Computed values

According to transition-state theory on rev-vdW-DF2//r2SCAN+rVV10, the reaction InMe3 → C3H8In* + H* (by C-H scission, with the H going to the surface's N; InMe3 = trimethylindium) on bare TiN(100) (1.16 nm² cell, gas at 10 Pa) (remark: this method missed its lab check on sticking probabilities; the product can fall back, so it assumes a further step that takes 1 s; with estimated vibrations) has a log₁₀ of the net reaction rate per surface site (s⁻¹) at 150 °C, side reactions ignored of -16.0, a log₁₀ of the net reaction rate per surface site (s⁻¹) at 250 °C, side reactions ignored of -15.6, a log₁₀ of the net reaction rate per surface site (s⁻¹) at 350 °C, side reactions ignored of -15.4 and a log₁₀ of the net reaction rate per surface site (s⁻¹) at 450 °C, side reactions ignored of -15.2.
According to r2SCAN-D4//PBE0-D3(BJ), the gas-phase reaction [Ga(NHtBu)3]2 → 2 Ga(NHtBu)3 (remark: not checked against measurements) has a Δ_dissH(298 K) of 163.4 kJ mol⁻¹.
At the HSE06-D3(BJ)//r2SCAN+rVV10 level, the reaction Mo(cht)(CO)3 → Mo(cht)(CO)2* + CO (Mo(cht)(CO)3 = tricarbonyl(cycloheptatriene)molybdenum) on amorphous Al2O3 with 7.2 OH per nm² (1.11 nm² cell) (remark: r2SCAN+rVV10 missed its lab check on barriers; one patch of a glass that a learned potential made; the slab has a lower form) shows an activation energy from the adsorbed state of 1.47 eV and an ETS − E(separated reactants) of 0.27 eV.
According to LAK on r2SCAN geometries, an O atom (bonded to 2 In, 1 Ga and 1 Zn at 1.88 to 2.22 Å) in amorphous indium gallium zinc oxide with an atomic ratio of In:Ga:Zn = 10:1:1 (defect-free, melt-quenched sample 4) (remark: such values missed their lab check; a learned potential made the glass) has a ¹⁷O quadrupolar coupling constant C_Q of -2.52 MHz.
At the a collision-limit estimate on ωB97M-V//PBE0-D3(BJ) level, the gas-phase reaction HfCl2 → HfCl + Cl (remark: not checked against measurements; spin-contaminated; spin-orbit coupling is treated only roughly) shows a log10 of an upper bound on the high-pressure rate constant in s⁻¹ at 200 °C of -41.1, a log10 of an upper bound on the high-pressure rate constant in s⁻¹ at 300 °C of -31.1 and a log10 of an upper bound on the high-pressure rate constant in s⁻¹ at 400 °C of -24.1.
According to r2SCAN on r2SCAN+rVV10 geometries, a surface O atom (bonded to H and 2 La, and to Hf of the adsorbate; level with the adsorbate-free surface's top heavy atom) beside the adsorbed product of the step O-H* + O-Hf(NMe2)3* → (O)2Hf(NMe2)2* + HNMe2 (earlier: Hf(NMe2)4 binds at O-H and loses NMe2 as HNMe2) on hydroxylated hexagonal La2O3(0001), with 10.0 OH per nm² (coverage 0.83 per nm²) (remark: one of several forms of this termination; the surface is metastable, as it has a lower form; the product may have lower forms; a little less sure, as it converged slowly) has a Bader charge of O with the core hole (hole charge included) of -0.84 e.
At the HISS level, interstitial H in amorphous In-Ga oxide (In:Ga = 1:5) (remark: a learned potential made the glass; not checked against measurements; leaves out levels buried in the valence band; some of its traps are shallow in r2SCAN, and may ionise in a larger cell) shows a standard deviation over sites of the filled Kohn-Sham defect level (charge -1, as a hydroxyl beside two trapped electrons) of 0.41 eV.
According to DD-RSH-CAM, C on N's site in h-BN (space group P63/mmc) (remark: this method missed its lab check) has a highest stable charge state of 1 e and a minimum stable charge state of -1 e.
According to RPBE//rev-vdW-DF2, the reaction N2H4* → 2 NH2* on Ru(0001) (remark: not checked against measurements) has an energy change of the surface reaction, each species adsorbed on its own of -1.59 eV.
At the harmonic transition-state theory on r2SCAN+rVV10//rev-vdW-DF2 level, the reaction Ta(NH)* → TaN* + H* on N-terminated ε-TaN(10-11) (remark: the same calculation in rev-vdW-DF2 missed its lab check on barriers) shows a log10(kf/s⁻¹) at 200 °C of 3.9, a log10(kf/s⁻¹) at 300 °C of 5.5, a log10(kf/s⁻¹) at 400 °C of 6.6 and a log10 of the reverse rate coefficient in s⁻¹ per surface site at 300 °C, for unit coverages of the reacting species of -2.4.
At the r2SCAN-D4//ωB97X-D3(BJ) level, the gas-phase ion-pair formation e⁻ + SnCl(OMe) → SnCl⁺ + OCH3⁻ + e⁻ (remark: not checked against measurements) shows a thermochemical threshold Eth(0 K) of 9.16 eV.
At the rev-vdW-DF2//r2SCAN+rVV10 level, the reaction SiMe(NMe2)3 → C7H20N3Si* + H* (by C-H scission; SiMe(NMe2)3 = tris(dimethylamino)(methyl)silane) on pristine W(110) (1.13 nm² periodic slab model) (remark: not checked against measurements) shows a ΔE_rxn (separated reactants → adsorbed products, surface annealed) of -2.35 eV.
At the LAK + Boltzmann transport with a constant relaxation time level, ZrIr3B4 (space group P63/m) (r2SCAN structure) (remark: the same calculation in r2SCAN missed its lab check on Hall coefficients for a constant mean free path; so anisotropic that a polycrystal's value can lie far from the mean) shows an ordinary Hall effect (OHE) coefficient in a weak a-axis magnetic field at 295 K (negative for electrons) of -3.52 ×10⁻¹⁰ m³/C, a weak-field ordinary Hall constant at 295 K for a c-axis field (positive if hole-like) of 3.30 ×10⁻¹⁰ m³/C and a direction-averaged ordinary low-field Hall coefficient RH at 295 K (negative for electrons) of -1.24 ×10⁻¹⁰ m³/C.
According to r²SCAN, a Ga atom (bonded to 4 O at 1.82 to 1.89 Å) (the highest in coupling of 3 such) in underdense amorphous InGaZnO₄ of density 5.24 g/cm³ (defect-free, melt-quenched sample 7) (remark: such values missed their lab check; a learned potential made the glass) has a quadrupole interaction constant C_Q of the ⁷¹Ga nucleus of 34.3 MHz and an EFG asymmetry parameter η of 0.45.
According to r2SCAN-D4//ωB97X-D3(BJ), the gas-phase electron-impact dissociative ionization IrO₄ + e⁻ → O⁺ + IrO₃ + 2e⁻ (remark: not checked against measurements; the double hybrid and the other functionals disagree) has a thermochemical threshold Eth(0 K) of 16.70 eV.
According to rev-vdW-DF2, CH₃OH on a ScSi(010) surface terminated by both Sc and Si atoms (indexed with c < a < b) (remark: the program warned about an electronic state) has a nearest-neighbour O_ads–Sc_surf distance of 2.25 Å, a C–H bond distance in the adsorbate of 1.10 Å, a C–O bond distance in the adsorbate of 1.44 Å and an O–H bond distance in the adsorbate of 0.99 Å.